Ru(acac)2(CO)2 adsorbed on Ru(0001) precovered with 15.7 Si per nm², 1.59 nm² cell, acac: acetylacetonate by rev-vdW-DF2 (remark: the search may have missed a lower arrangement of the layer) → net atoms-in-molecules (AIM) charge of the adsorbate -0.06 e, adsorption-induced work function change 0.27 eV, highest harmonic wavenumber of the adsorbate 3096 cm^-1